DFT results

Crystal	Space group	Functional	ΔE_f [eV per atom]
LaAg2InO4	P-3m1	PBEsol	-1.5
TiTa₂Mo₃	Cmm2	HSE06	0.0